Calculated properties

Ga₆NP₂As₃ (P3m1, trigonal); MACE-MPA-0 (machine-learned potential); lowest zone-center optical phonon frequency (negative if imaginary): 38.70 cm⁻¹
KLiBi₂O₆ (R3, rhombohedral); rSCAN; theoretical minimum direct band gap: 0.498 eV
NiCu₃ (Cmmm, orthorhombic), P = 6 GPa; WC; DOS within ~0.2 eV of EF: 0.495 states/eV per atom; average band velocity magnitude at EF: 5.581 10⁵ m/s
ordered Sn₀.₂Si₀.₃Ge₀.₅ (R3m, rhombohedral), uniaxial strain ε = +0.75% along [0001]; GFN1-xTB (tight binding); V/N: 25 Å³ per atom
ordered W₀.₅Mo₀.₅Se₂, freestanding sheet, uniaxially strained in-plane by +2.25%, normal to a shortest lattice vector, remaining dimensions unchanged; GFN1-xTB (tight binding); strain-induced change in total energy: 4.371 meV/atom; 2D uniaxial stress σ (positive in tension): 1.900 N/m
ordered Ga₀.₁₂₅Al₀.₈₇₅P (Pm, monoclinic), uniaxial strain ε = -2% along [010]; DFT (PBEsol); lowest zone-center optical phonon frequency (negative if imaginary): 87.35 cm⁻¹; average electronic part of the relative permittivity: 8.657; directionally averaged long-wavelength refractive index: 2.942
Ga₅SbP₆ (P3m1, trigonal); DFT (PBEsol); formation energy per atom: -0.2 eV/atom
PdAu₃In (P3m1, trigonal); DFT (PBE); V/N: 20 Å³ per atom